DFT results

* a-Al₂O₃ with an OH site density of 7.2 sites/nm², reaction Mo(MeCp)(CO)2(NO) → Mo(MeCp)(CO)(NO)* + CO (Mo(MeCp)(CO)2(NO) = dicarbonyl(methylcyclopentadienyl)(nitrosyl)molybdenum) at a full inhibitor layer of acetic acid (bound by AcOH + OH* → C2H3O2* + H2O; 5.4 per nm²), less one molecule per cell,, A = 1.11 nm² per cell: HSE06-D3(BJ)//r²SCAN+rVV10 (remark: not checked against measurements; one patch of a glass that a learned potential made; the reference layer relaxed to a lower form; the slab has a lower form) transition-state level, with the zero of energy at the separated reactants 2.25 eV, activation barrier from the adsorbed state 3.22 eV, shift of the transition-state energy by the inhibitor, inhibited less uninhibited surface, each at its best site 2.13 eV, energy change of reaction from isolated reactants to adsorbed products 1.10 eV, reaction energy including product desorption, relative to the separated reactants 1.29 eV
* amorphous SiO2 with 4.1 OH per nm², reaction O-[C5H13O2Si]* + MoCl5 → O-MoCl4* + [C5H13O2Si]Cl at a full inhibitor layer of trimethoxy(propyl)silane (bound by Si(nPr)(OMe)3 + H* → SiC5H13O2* + CH4O; 2.8 per nm²), 1.45 nm² cell: rev-vdW-DF2//r²SCAN+rVV10 (remark: not checked against measurements; an unconfirmed saddle; one patch of a glass that a learned potential made; the slab has a lower form) transition-state level, with the zero of energy at the separated reactants 1.90 eV, activation barrier from the adsorbed state 2.38 eV
* amorphous Si3N4 with 4.3 NH2 and 4.3 NH per nm², carrying the product of Mo(PhEt)2 → Mo(PhEt)* + PhEt, reaction Mo(PhEt)* + H2 → MoH(PhEt·H)*, A = 1.16 nm² per cell: HSE06-D3(BJ)//r²SCAN+rVV10 (remark: not checked against measurements; a higher saddle may lie on the way; a lower path may exist; its edge-sharing tetrahedra may be unusually reactive; one patch of a glass that a learned potential made; other bonds change too; the precursor's own reaction is doubtful; the reference surface relaxed to a lower form; the slab has a lower form) transition-state level, with the zero of energy at the separated reactants 1.79 eV, largest on-path barrier, referenced to a local minimum along the path 2.02 eV
* bare Ru(0001), reaction RuO4 → RuO3* + O* at a full inhibitor layer of trichloro(propyl)silane (bound by Si(nPr)Cl3 → SiC3H7Cl* + 2 Cl*; 1.3 per nm²), 1.57 nm² cell: r²SCAN+rVV10 (remark: not checked against measurements; from a constrained structure, not a true saddle) transition-state level, with the zero of energy at the separated reactants -4.99 eV, shift of the transition-state energy by the inhibitor, inhibited less uninhibited surface, each at its best site 0.27 eV
* bare (110) face of tungsten, reaction [C8H19O3P]* + Mo(CO)6 → [C8H19O3P]Mo(CO)5* + CO at a full inhibitor layer of octylphosphonic acid (bound by OctPO3H2 → PC8H18O3* + ½ H2; 5.4 per nm²), A = 1.48 nm² per cell: rev-vdW-DF2//r²SCAN+rVV10 (remark: not checked against measurements; from a constrained structure, not a true saddle) transition-state level, with the zero of energy at the separated reactants 6.84 eV, activation barrier from the adsorbed state 7.31 eV
* bare Cu(111), reaction RuO4 → RuO3* + O* at a full inhibitor layer of ethanol (bound by EtOH → C2H5O* + ½ H2; 4.7 per nm²), 1.48 nm² cell: rev-vdW-DF2//r²SCAN+rVV10 (remark: not checked against measurements; from a constrained structure, not a true saddle; the inhibitors move aside, over an unknown barrier) transition-state level, with the zero of energy at the separated reactants -2.18 eV, activation barrier from the adsorbed state 0.13 eV, shift of the transition-state energy by the inhibitor, inhibited less uninhibited surface, each at its best site -0.39 eV